[r2SCAN molecular dynamics] Si(111), with one H on each top Si atom, recoil ejection of SiH from the surface, kick along the outward normal to the group SiH as a whole, which has 3 Si-Si bonds to the surface and whose Si lies 1.50 Å below the highest atom, 1.15 nm² cell at 0 K (remark: this method missed its lab check on differences between elements' cohesive energies): threshold recoil energy = 8.51 eV, ratio of the threshold recoil energy to the frozen-atom removal energy = 1.22